DFT results

Q: What does HSE06 with spin–orbit coupling give for CaCd2P2 [P-3m1]?
A: The undoped Seebeck coefficient with scattering by density of states (900 K) is -852 μV/K.

Q: What does r²SCAN+U give for MnAl₂TiO₆ [R3, no. 146] (at 300 K)?
A: The lattice thermal conductivity (a) is 10 W/(m K), the lattice thermal conductivity (b) is 10 W/(m K) and the lattice thermal conductivity (c) is 9.7 W/(m K).

Q: What does r²SCAN+U give for Cr₂TiO₅ [Cmcm, no. 63] (at 300 K)?
A: The frequency below which heat is carried in 100 nm grains (50%) is 138 cm-1 and the frequency below which heat is carried in 100 nm grains (90%) is 323 cm-1.

Q: What does r2SCAN give for Sc₃Ni₄Si₄ [Immm, no. 71]?
A: The highest phonon frequency is 417 cm-1, the mean phonon frequency is 248 cm-1, the Debye temperature of the mean phonon frequency is 475 K, the widest phonon gap is 0 cm-1, the zero point energy is 46.1 meV/atom and the isochoric specific heat at 298 K is 0.500 J/(g K).

Q: What does r²SCAN with spin–orbit coupling give for ordered W₀.₇₅Mo₀.₂₅Se₂ [P-6m2, no. 187] (remark: The undoped crystal's own electrons and holes change the coefficient by 10 μV/K or more up to 10¹⁸ per cm³ at 900 K, and the second set's often at heavier doping and lower temperature too. Those values hang on the gap, and on giving electrons and holes the same relaxation time. r2SCAN usually makes a gap too narrow. HSE06 gives these bands a gap of 1.31 eV)?
A: The undoped conductivity over relaxation time (a, 600 K) is 0.00071 ×10¹⁸ per Ω m s and the undoped conductivity over relaxation time (a, 900 K) is 0.033 ×10¹⁸ per Ω m s.

Task: estimate the r²SCAN with spin–orbit coupling result for InSb2S4Cl [C2/m].
Answer: undoped Seebeck coefficient with scattering by density of states (900 K) -907 μV/K

Task: estimate the r2SCAN result for pyrochlore In₂Ir₂O₇.
Answer: volume 11.4 Å³ per atom

Q: What does r²SCAN+rVV10 give for Mg2Ga2Te2S3 [P-3m1]?
A: The rms displacement along one axis at 298 K (Mg) is 0.123 Å, the rms displacement along one axis at 298 K (Ga) is 0.113 Å, the rms displacement along one axis at 298 K (Te) is 0.110 Å and the rms displacement along one axis at 298 K (S) is 0.111 Å.

Q: What does HSE06 give for the oxygen 1s core state in CaV₄O₉ [P4/n, no. 85]?
A: The binding energy from the valence band top is 528.04 eV.

Q: What does r²SCAN+U give for Ba₃SrCo₄O₁₂ [Pmm2, no. 25] (remark: has imaginary modes; without LO-TO splitting)?
A: The highest zone-center phonon is 667 cm⁻¹.

Q: What does r²SCAN with spin–orbit coupling give for hole-type charge carriers in MoTe₂ [P-6m2, no. 187] (remark: The undoped crystal's own electrons and holes change the coefficient by 10 μV/K or more up to 10¹⁹ per cm³ at 900 K, and the second set's often at heavier doping and lower temperature too. Those values hang on the gap, and on giving electrons and holes the same relaxation time. r2SCAN usually makes a gap too narrow. HSE06 gives these bands a gap of 1.25 eV)?
A: The highest power factor over relaxation time (300 K) is 5.3 ×10¹⁰ W/(m K² s), the highest power factor over relaxation time (600 K) is 17 ×10¹⁰ W/(m K² s) and the highest power factor over relaxation time (900 K) is 34 ×10¹⁰ W/(m K² s).

Task: estimate the r²SCAN with spin–orbit coupling result for hole-type charge carriers in SrTeO₄ [Pbcn, no. 60].
Answer: Seebeck coefficient at 600 K (doping 1e+18 per cm³) 812 μV/K, Seebeck coefficient at 600 K (doping 1e+19 per cm³) 614 μV/K, Seebeck coefficient at 600 K (doping 1e+20 per cm³) 416 μV/K and Seebeck coefficient at 600 K (doping 1e+21 per cm³) 221 μV/K

Q: What does r2SCAN give for Na₂Zn₂Si₂O₇ [Ama2, no. 40] (at 600 K)?
A: The lattice thermal conductivity within one 100 nm grain (a) is 1.5 W/(m K), the lattice thermal conductivity within one 100 nm grain (b) is 1.2 W/(m K) and the lattice thermal conductivity within one 100 nm grain (c) is 1.4 W/(m K).

Task: estimate the r2SCAN result for elpasolite Rb2NaAlF6 [Fm-3m].
Answer: nearest neighbours (Al–F) 1.82 Å, nearest neighbours (Na–F) 2.31 Å and nearest neighbours (Rb–F) 2.93 Å

Q: What does r2SCAN give for MoN₂ [P6₃/mmc, no. 194] (at 600 K)?
A: The lattice thermal conductivity within one 100 nm grain (a) is 33 W/(m K), the lattice thermal conductivity within one 100 nm grain (b) is 33 W/(m K) and the lattice thermal conductivity within one 100 nm grain (c) is 28 W/(m K).

Task: estimate the r²SCAN+rVV10 result for YAlSe3 [Pm] (at 600 K).
Answer: frequency below which heat is carried in 100 nm grains (50%) 65 cm-1 and frequency below which heat is carried in 100 nm grains (90%) 166 cm-1